DFT results

- Ba$_5$CAs$_2$ (I4$_1$/a): r2SCAN meta-GGA (remark: the magnetic order is undecided) largest atom-resolved magnetic moment 0.05 Bohr magnetons, volume magnetization μ$_{0M}$ 0.06 T, magnitude of the spin polarisation of the Fermi-level density of states 61 %